First-principles data

LAK on r2SCAN geometries run on amorphous InGaZnO4 of low density (5.24 g/cm³), Zn atom (bonded to 4 O at 1.95 to 2.05 Å), defect-free, quenched sample 6 (remark: such values missed their lab check; a learned potential made the glass; the sign means little, as η is near 1) finished: nuclear quadrupole coupling constant C_Q of ⁶⁷Zn = 20.5 MHz